Simulation summary

Nd$_{2}$Zr$_{2}$O$_{7}$ (neodymium zirconium oxide) (Fd$\bar{3}$m) by DFT-r2SCAN => formation energy per atom -3.75 eV/atom; vs experiment: formation enthalpy -4122 kJ/mol (298 K)
Cu1 Li2 Nd1 O1 S1 Se1 (P4/nmm) by r²SCAN+rVV10 => formation energy per atom -1.85 eV/atom
Hg2 S1 Se1 (P$\bar{4}$m2) by r²SCAN+rVV10 => formation energy per atom -0.21 eV/atom
Ge1 Os2 Si2 (Pbcn) by DFT-r2SCAN => formation energy per atom -0.28 eV/atom
Na8SrZnW2N8 (C2) by DFT-HSE06 => formation energy per atom -0.38 eV/atom
Ru3Zn (P21/m) by DFT-r2SCAN => formation energy per atom 0.01 eV/atom
Sc10C3O8 (R-3m) by DFT-r2SCAN => formation energy per atom -2.70 eV/atom
Y2CSe (P63/mmc) by DFT-r2SCAN => formation energy per atom -1.40 eV/atom
corundum-type Mg$_{4}$Ta$_{2}$O$_{9}$ (P$\bar{3}$c1) by r²SCAN+rVV10 => formation energy per atom -3.16 eV/atom
Nb3 Sb1 Se6 (P6$_{3}$22) by r²SCAN+rVV10 => formation energy per atom -0.85 eV/atom
Co5 Fe2 Si1 (Pbam) by DFT-r2SCAN => formation energy per atom -0.17 eV/atom
B3 C3 Y1 (P6$_{3}$22) by DFT-HSE06 => formation energy per atom -0.30 eV/atom
Al4 Sb2 Se1 Te2 (Cm) by r²SCAN+rVV10 => formation energy per atom -0.47 eV/atom
Bi2 O2 Sr5 (Ima2) by DFT-r2SCAN => formation energy per atom -1.94 eV/atom
H3 Li1 O6 Sn2 (Cm) by r²SCAN+rVV10 => formation energy per atom -1.64 eV/atom
Ag4InNbS6 (P3) by DFT-r2SCAN => formation energy per atom -0.49 eV/atom
Cu4 O8 Ti3 (R$\bar{3}$m) by DFT-r2SCAN => formation energy per atom -2.11 eV/atom
Al2 Cu1 Na1 Si1 (I4/mmm) by DFT-r2SCAN => formation energy per atom -0.10 eV/atom
NaGa5S8 (Cmc21) by r²SCAN+rVV10 => formation energy per atom -0.90 eV/atom
Cs1 Cu1 Mo3 O10 (Pnma) by r²SCAN+U => formation energy per atom -1.88 eV/atom
Ru1 Si1 Ti2 (Fm$\bar{3}$m) by DFT-r2SCAN => formation energy per atom -0.49 eV/atom
wolframite-type ScTaO4 (P2/c) by DFT-r2SCAN => formation energy per atom -3.48 eV/atom
As1 Nb3 S6 (P6$_{3}$/mcm) by DFT-r2SCAN => formation energy per atom -1.04 eV/atom
As1 Cs8 O35 Si1 Ta1 Ti10 Zr4 (P1) by DFT-r2SCAN => formation energy per atom -3.05 eV/atom
Ba16 N1 O39 Re1 W7 (Cm) by DFT-HSE06 => formation energy per atom -2.62 eV/atom
Be7 H4 Te5 (P1) by r²SCAN+rVV10 => formation energy per atom -0.32 eV/atom
As2 S6 Ta9 (P$\bar{6}$2m) by DFT-r2SCAN => formation energy per atom -0.75 eV/atom
Cu1 Na3 Nb1 O12 Ta3 (R3) by DFT-r2SCAN => formation energy per atom -2.68 eV/atom
Hf2 Te2 W1 (I4/mmm) by r²SCAN+rVV10 => formation energy per atom -0.52 eV/atom
As6 Pd2 Pt1 (P2$_{1}$/c) by r²SCAN+rVV10 => formation energy per atom -0.44 eV/atom
Cu1 Ni2 O4 (Fd$\bar{3}$m) by DFT-r2SCAN => formation energy per atom -1.00 eV/atom
Ca3Cd2As2Se2 (Pnnm) by DFT-r2SCAN => formation energy per atom -1.27 eV/atom